Cu1 Lu3 O6(012) surface (P-1), terminated by O over O and LuO, from the bulk band edges / r2SCAN meta-GGA / EA: 5.74 eV